Within HSE06 on r2SCAN geometries, an O atom (bonded to 4 Zn; 3.15 Å from the defect) at interstitial H (charge +1; as a hydroxyl; nearest metals Zn at 2.3 Å, Zn at 2.5 Å, Zn at 2.5 Å, Zn at 2.6 Å and Zn at 2.7 Å) in amorphous gallium-zinc oxide (1:5 Ga:Zn) (remark: such values missed their lab check; a learned potential made the glass) is found to have a quadrupole coupling C_Q of ¹⁷O of -1.68 MHz. An O atom (bonded to 1 Ga and 3 Zn; 2.90 Å from the defect) at an O vacancy (charge +2; the missing O was bonded to 1 Ga and 3 Zn; nearest metals Zn at 2.5 Å, Zn at 2.7 Å, Zn at 2.8 Å, Zn at 2.9 Å and Ga at 3.0 Å) in amorphous gallium-zinc oxide (1:2 Ga:Zn) was studied in r²SCAN (remark: such values missed their lab check; a learned potential made the glass; includes a lasting rearrangement of the glass), where its quadrupole coupling C_Q of ¹⁷O equals -2.54 MHz and its field-gradient asymmetry η equals 0.69. An O atom (bonded to 1 In and 3 Zn; 3.14 Å from the defect) at an O vacancy (charge +2; the missing O was bonded to 2 In and 2 Zn; nearest metals Zn at 2.4 Å, In at 2.5 Å, Zn at 2.7 Å, In at 2.8 Å and Zn at 2.9 Å) in amorphous indium-zinc oxide (1:1 In:Zn) was studied in HSE06 on r2SCAN geometries (remark: such values missed their lab check; a learned potential made the glass), where its quadrupole coupling C_Q of ¹⁷O equals -2.77 MHz. An O atom (bonded to 1 In and 2 Ga; 2.74 Å from the defect) at interstitial H (charge -1; as H on metal; nearest metals Ga at 1.7 Å, In at 1.9 Å, In at 2.4 Å, Ga at 2.9 Å and Ga at 3.4 Å) in amorphous In-Ga oxide (In:Ga = 1:2) was studied in r²SCAN (remark: such values missed their lab check; a learned potential made the glass; usually not the lowest form at this charge), where its quadrupole coupling C_Q of ¹⁷O equals 5.45 MHz and its field-gradient asymmetry η equals 0.35. Within LAK on r2SCAN geometries, an O atom (bonded to 2 In and 1 Ga; 3.57 Å from the defect) at an O vacancy (charge +2; the missing O was bonded to 4 In; nearest metals In at 2.2 Å, In at 2.4 Å, In at 2.6 Å, In at 2.7 Å and In at 3.5 Å) in amorphous indium-gallium oxide (2:1 In:Ga) (remark: such values missed their lab check; a learned potential made the glass) is found to have a quadrupole coupling C_Q of ¹⁷O of 5.07 MHz. Within r²SCAN, an O atom (bonded to 1 Ga and 2 Zn; 3.03 Å from the defect) at an O vacancy (charge 0; the missing O was bonded to 1 In and 2 Zn; nearest metals Zn at 1.6 Å, Zn at 1.7 Å, In at 1.8 Å, Zn at 2.8 Å and In at 3.0 Å) in a-InGaZnO (In:Ga:Zn = 1:1:4) (remark: such values missed their lab check; a learned potential made the glass) is found to have a quadrupole coupling C_Q of ¹⁷O of 4.36 MHz and a field-gradient asymmetry η of 0.46. An O atom (bonded to 2 Ga and 1 Zn; 3.00 Å from the defect) at an O vacancy (charge 0; the missing O was bonded to 2 Ga and 1 Zn; nearest metals Ga at 1.4 Å, Ga at 1.7 Å, Zn at 2.1 Å, Ga at 3.5 Å and Ga at 3.8 Å) in amorphous gallium-zinc oxide (2:1 Ga:Zn) was studied in r²SCAN (remark: such values missed their lab check; a learned potential made the glass), where its quadrupole coupling C_Q of ¹⁷O equals 5.08 MHz and its field-gradient asymmetry η equals 0.83. An O atom (neighbours Ga at 1.85 Å (which has 4 O), Ga at 1.98 Å (5 O), In at 2.25 Å (5 O); 2.39 Å from the defect) at an O vacancy (charge +2; the missing O was bonded to 2 Ga and 1 Zn; nearest metals Zn at 2.1 Å, Ga at 2.4 Å, Zn at 2.9 Å, Ga at 2.9 Å and In at 3.1 Å) in amorphous InGaZnO4 (a-InGaZnO4) was studied in HSE06 on r2SCAN geometries (remark: such values missed their lab check; a learned potential made the glass), where its quadrupole coupling C_Q of ¹⁷O equals -3.91 MHz and its field-gradient asymmetry η equals 0.76. An O atom (bonded to 2 In and 2 Zn; 3.26 Å from the defect) at an O vacancy (charge 0; the missing O was bonded to 5 Zn; nearest metals Zn at 1.7 Å, Zn at 1.8 Å, Zn at 2.0 Å, Zn at 2.1 Å and Zn at 2.5 Å) in amorphous indium-zinc oxide (1:2 In:Zn) was studied in LAK on r2SCAN geometries (remark: such values missed their lab check; a learned potential made the glass; it may ionize in a larger cell), where its quadrupole coupling C_Q of ¹⁷O equals -2.12 MHz. Within HSE06 on r2SCAN geometries, an O atom (bonded to 2 Ga and 1 Zn; 3.68 Å from the defect) at an O vacancy holding two H (charge +2; as one H on metal and a hydroxyl; the missing O was bonded to 2 Ga and 1 Zn; nearest metals Ga at 1.6 Å, Zn at 2.7 Å, Ga at 2.8 Å, Ga at 2.8 Å and Ga at 3.1 Å) in a-InGaZnO (In:Ga:Zn = 1:2:1) (remark: such values missed their lab check; a learned potential made the glass) is found to have a quadrupole coupling C_Q of ¹⁷O of 5.18 MHz. Within LAK on r2SCAN geometries, an O atom (bonded to 3 In and 1 Ga; to 2 In and 1 Ga without the defect; 3.88 Å from the defect) at an O vacancy (charge +2; the missing O was bonded to 2 In, 1 Ga and 1 Zn; nearest metals In at 2.1 Å, Ga at 2.2 Å, In at 2.3 Å, Zn at 2.6 Å and In at 3.2 Å) in a-InGaZnO (In:Ga:Zn = 2:3:1) (remark: such values missed their lab check; a learned potential made the glass; the sign means little, as η is near 1) is found to have a quadrupole coupling C_Q of ¹⁷O of -3.87 MHz. Within LAK on r2SCAN geometries, an O atom (bonded to 2 Ga and 1 Zn; to 1 In, 2 Ga and 1 Zn without the defect; 2.57 Å from the defect) at interstitial H (charge -1; as a hydroxyl; nearest metals Zn at 2.4 Å, Ga at 2.4 Å, Ga at 2.5 Å, Ga at 2.7 Å and In at 2.9 Å) in a-InGaZnO (In:Ga:Zn = 3:2:1) (remark: such values missed their lab check; a learned potential made the glass; metals trap two of the electrons, and in HSE06 such forms are almost never as stable as charge +1; includes a lasting rearrangement of the glass) is found to have a quadrupole coupling C_Q of ¹⁷O of 3.97 MHz.